DFT results

## product complex of the gas-phase reaction Mo(N(CH3)2)4 + Si(NH2)4 → Mo(N(CH3)2)3(NH2) + Si(NH2)3(N(CH3)2), singlet; second reactant: a molecular model of an amino group; surface modeled: silicon nitride
ωB97X-D3(BJ) results
remark: spin-contaminated
ΔS(298 K, 1 bar) relative to separated reactants: -172.8 J/(mol K)
molybdenum–nitrogen interatomic distance for the additional bond joining the reactants: 2.49 Å
Mo–N Mayer BO (additional inter-reactant bond): 0.28
Hirshfeld group charge Q of the atoms originating from the first reactant: 0.01 e

## Ir(111) surface with a (2×2) overlayer of O in fcc hollows at 0.25 ML coverage, band of the antisymmetric deformation of CH3 bonded to C (mixed with the bend of CH bonded to two C and Ru; 2 modes per cell) at the reacting site after the step Ru(EtCp)2 → C14H17Ru* + H* (Ru(EtCp)2 dissociates at a C-H bond of an ethyl's CH3), simulation cell of 1.0 nm²
GGA-PBEsol results
remark: not checked against measurements; the product may have lower forms
IR intensity per cell with the field normal to the surface: 0.2 km/mol

## the reaction HCOOH* → CHOH* + O* on Ru(0001) precovered with 0.6 cymene per nm², 1.59 nm² cell, cymene: p-cymene
r²SCAN+rVV10//rev-vdW-DF2 results
remark: not checked against measurements; an adsorbed state may be short-lived
reaction energy E_rxn, non-interacting separate adsorbates: -0.72 eV

## bare (-111) surface of monoclinic HfO2, surface Hf atom (bonded to 6 O, and to F of the adsorbate; 1.3 Å below the adsorbate-free surface's top heavy atom; one of 2 alike) beside intact adsorbed BF3, 0.76 nm⁻² coverage
PBEsol ΔSCF on r²SCAN+rVV10 geometries results
remark: its lab check passed, but had no case like this; its calibration, in a metal, may not carry over; less sure for a transition metal in a compound
Hf 4f7/2 BE (vs. E_vac of the adsorbate-free surface, one-point calibration to experiment): 21.47 eV

## polar orthorhombic (Pca21) Hf0.5Zr0.5O2 with Be on 3.12% of the cation sites and compensating vacancies on 1.56% of the O sites, (001) film at +2% biaxial strain, one quasi-random Zr16Hf15BeO63 cell, uniform polarization reversal with the polar and spacer layers swapping roles
r²SCAN+rVV10 results
VTS per cation: 34.63 Å^3
computed band gap (at the transition state): 4.25 eV

## a 2-atom Mg cluster on α-cristobalite SiO2(101) with 4.9 single silanols per nm², unreacted with the surface
r²SCAN+rVV10 results
remark: this method missed its lab check; may include a change of the surface itself
ΔE(upright or heaped − flat-lying): 0.08 eV

## amorphous oxide with a metal composition of In:Ga:Zn = 3:1:1, Zn atom (bonded to 5 O at 1.92 to 2.23 Å), quenched, defect-free, sample ID 7
r²SCAN results
remark: such values missed their lab check; a learned potential made the glass
⁶⁷Zn NMR quadrupolar coupling parameter C_Q: -27.8 MHz
quadrupole asymmetry parameter η: 0.34

## Fe/Cl/Si(100)-(2×1) (single Fe adatom, one Cl per dimer atom)
rev-vdW-DF2 results
remark: the same calculation in r2SCAN+rVV10 missed its lab check on metal adatoms; the adatom is metastable, as it's lower once it enters or rearranges the surface; it lies within the top layers, so is no ordinary adatom
adatom adsorption energy E_ads (gas-phase atom as zero, negative if bound): -3.226 eV

## outward migration of atomic fluorine at the silicon-terminated (10-12) surface of TaSi2, weakest-bound of 5 F adatoms per supercell (4.9 atoms/nm²), from its preferred site 2.15 to 4.3 Å below the surface to its preferred subsurface site in the top 2.15 Å, others still adsorbed
rev-vdW-DF2 results
remark: not checked against measurements; a host atom moved far off its site; a lower route may have been missed; the saddle leads to a state with a displaced host atom; not the effective barrier, as the route passes a lower minimum that would trap the atom
transition-state energy relative to the initial state, excluding zero-point energy: 0.64 eV

## beta-silicon nitride, Ag_Si center, charge +1, spin 2, about Cs symmetry, nucleus: Si with 4 N at 1.71 to 1.76 Å, 1.76 Å from the atom with the most spin, the higher in axial coupling's size of 2 such
r²SCAN on HSE06 geometries results
remark: the ground state is unsure; the isotropic part lacks core polarization
²⁹Si isotropic hyperfine coupling constant: 7.51 MHz
b(²⁹Si) (A∥ = a + 2b): -0.21 MHz

## A-type lanthanum oxide, F_O-Hf_La complex, charge-state-specific ground-state geometry
r²SCAN results
remark: not checked against measurements
defect relaxation volume in charge state +1 at EF = E_VBM: -2.6 Å^3
relaxation volume (charge state +1, electron reservoir at the CBM): -2.3 Å^3

## NbBr5 adsorbed on Si-terminated NbSi2(10-12) precovered with 3.3 N(CH3)2 per nm², 1.53 nm² cell
rev-vdW-DF2 results
remark: the layer rearranges into a higher form than its reference, and a lower one may exist; it may split as it lands; the search may have missed a lower arrangement of the layer
sum of net atomic Bader charges over the adsorbate: -1.07 e
Δφ on adsorption: 0.79 eV
highest unscaled harmonic adsorbate frequency ω_max: 250 cm-1

## interstitial H near the SiO2/GaN interfaces on both polar faces, in GaN, 1.2 Å from the Ga-face GaN(0001)/SiO2 interface (no. 1), bonded to 1 N for q = +1 and 1 Ga for q = -1
r²SCAN results
remark: one site in one model; shallow levels aren't counted; its depth differs with its charge
thermodynamically stable charge state for EF at the GaN valence band maximum: 1 e
stable charge q at the GaN conduction-band edge Fermi level position: -1 e

## monoclinic arsenic triselenide [P21/c], Sc_As center, 4e position, CN = 3 (Se), average neighbour distance 2.42 Å
r²SCAN+rVV10 with HSE06 band edges results
remark: a charge may not be stable; a further charge may be stable
most positive stable charge state: 2 e

## *MoOCl4 → *MoOCl3 + *Cl on Mo(321) predosed with aluminum to 5.4 atoms nm⁻², A = 1.11 nm²
optB88-vdW//rev-vdW-DF2 results
remark: the same calculation in rev-vdW-DF2 missed its lab check on clean surfaces' barriers
ETS − E(gas-phase reactant): -5.19 eV
TS energy shift, covered minus clean surface, gas-referenced: 1.53 eV

## amorphous oxide with a metal composition of In:Ga:Zn = 1:1:4, Zn atom (neighbours O at 1.88, 1.92 and 2.03 Å; nearest metal Zn at 2.64 Å; 1.77 Å from the defect) at an O vacancy with one H 2.3 Å away (charge 0; as H on metal; the missing O was bonded to 1 In and 3 Zn; the metals nearest to the vacant site are Zn at 1.7 Å, Zn at 1.8 Å, Zn at 1.8 Å, In at 2.3 Å and Ga at 3.6 Å)
r²SCAN results
remark: a learned potential made the glass; it may ionize in a larger cell; this form is never the stable one in HSE06
s-projected atomic spin population (PAW sphere): 0.028 electrons
p spin population ρp inside the atom's PAW sphere: 0.045 electrons
spin-up minus spin-down d occupation in the atom's PAW sphere: 0.016 electrons